Simulation summary

According to scalar-relativistic PBE0, a neutral Si atom interacting with a neutral Bi atom in vacuum (CM-frame energies, classical scattering off the repulsive wall of the lowest electronic state found) (remark: not checked against measurements) has a momentum-transfer cross section (at 100 eV) of 4.36 Å², a momentum-transfer cross section (at 300 eV) of 2.66 Å², a momentum-transfer cross section (at 1000 eV) of 1.42 Å² and a momentum-transfer cross section (at 3000 eV) of 0.706 Å². According to scalar-relativistic ωB97M-V, a neutral O atom interacting with a neutral Tc atom in vacuum (CM-frame energies, classical scattering off the repulsive wall of the lowest electronic state found) (remark: not checked against measurements) has a momentum-transfer cross section (at 100 eV) of 2.44 Å², a momentum-transfer cross section (at 300 eV) of 1.55 Å², a momentum-transfer cross section (at 1000 eV) of 0.802 Å² and a momentum-transfer cross section (at 3000 eV) of 0.363 Å². According to scalar-relativistic r²SCAN, a neutral Ag atom interacting with a neutral Pb atom in vacuum (CM-frame energies, classical scattering off the repulsive wall of the lowest electronic state found) (remark: not checked against measurements) has a momentum-transfer cross section (at 100 eV) of 5.80 Å², a momentum-transfer cross section (at 300 eV) of 3.84 Å², a momentum-transfer cross section (at 1000 eV) of 2.21 Å² and a momentum-transfer cross section (at 3000 eV) of 1.24 Å². According to scalar-relativistic CCSD(T), an isolated pair of neutral Al and Sr atoms (lowest electronic state found, classical scattering by the repulsive part of the potential, by centre-of-mass energy) (remark: not checked against measurements) has a momentum-transfer cross section (at 100 eV) of 3.98 Å², a momentum-transfer cross section (at 300 eV) of 2.16 Å², a momentum-transfer cross section (at 1000 eV) of 1.03 Å² and a momentum-transfer cross section (at 3000 eV) of 0.474 Å². According to scalar-relativistic ωB97M-V, an isolated pair of neutral N and Ag atoms (lowest electronic state found, classical scattering by the repulsive part of the potential, by centre-of-mass energy) (remark: not checked against measurements) has a momentum-transfer cross section (at 100 eV) of 2.60 Å², a momentum-transfer cross section (at 300 eV) of 1.55 Å², a momentum-transfer cross section (at 1000 eV) of 0.785 Å² and a momentum-transfer cross section (at 3000 eV) of 0.351 Å². At the scalar-relativistic LDA level, a neutral Zr atom interacting with a neutral Au atom in vacuum (CM-frame energies, classical scattering off the repulsive wall of the lowest electronic state found) (remark: not checked against measurements) shows a momentum-transfer cross section (at 100 eV) of 5.09 Å², a momentum-transfer cross section (at 300 eV) of 3.38 Å², a momentum-transfer cross section (at 1000 eV) of 1.99 Å² and a momentum-transfer cross section (at 3000 eV) of 1.10 Å². At the scalar-relativistic r²SCAN level, a neutral O atom interacting with a neutral Cu atom in vacuum (CM-frame energies, classical scattering off the repulsive wall of the lowest electronic state found) (remark: not checked against measurements) shows a momentum-transfer cross section (at 100 eV) of 2.13 Å², a momentum-transfer cross section (at 300 eV) of 1.22 Å², a momentum-transfer cross section (at 1000 eV) of 0.604 Å² and a momentum-transfer cross section (at 3000 eV) of 0.271 Å². According to scalar-relativistic MP2, a neutral In atom interacting with a neutral Ba atom in vacuum (CM-frame energies, classical scattering off the repulsive wall of the lowest electronic state found) (remark: not checked against measurements) has a momentum-transfer cross section (at 100 eV) of 5.95 Å², a momentum-transfer cross section (at 300 eV) of 3.73 Å², a momentum-transfer cross section (at 1000 eV) of 2.11 Å² and a momentum-transfer cross section (at 3000 eV) of 1.13 Å².